Simulation summary

mu-Mo₆Fe₇(10-11) surface, terminated by Mo over Fe
functional: r2SCAN
outer atoms move out from slab middle (Mo): -0.43 Å

Au1 Bi1 Cl6(1 -1 1) surface (#2), terminated by Cl over half a layer of Au and 3 Cl
functional: r²SCAN+rVV10
surface energy: 0.28 J/m²

Au1 Cu1 Se4(1 0 0) surface (#11), terminated by Cu over Se, from the bulk band edges
functional: HSE06
ionization energy: 4.87 eV

SrCuF4 (I4/mcm), (001) surface, ending in half a plane of Cu over 2 F, from the bulk band edges
functional: HSE06
electron affinity: 3.87 eV